Calculated properties

At the SOGGA11 level, IrNi2Co9 (space group #189) shows a net magnetic moment μ of 1.39 μB/atom. According to HSE, Sc5In3N8 (space group Pmmm) has a calculated band-gap energy of 1.84 eV.